Simulation summary

bare cubic TaN(100), distorted, inhibitor layer of bis(dimethylamino)dimethylsilane (bound by SiMe2(NMe2)2 → SiC4H12N* + C2H6N*), 1.54 nm² cell, 0.6 molecules per nm² by r2SCAN+rVV10 (remark: its electronic state is in doubt) => mean d(Si-N) of the bonds to the surface 1.73 Å, mean d(N-Ta) of the bonds to the surface 2.40 Å, mean net Bader charge of the largest adsorbed fragment per molecule 0.78 e, Δμ per cell vs. the uninhibited surface (positive for positive end outward) 0.69 e Å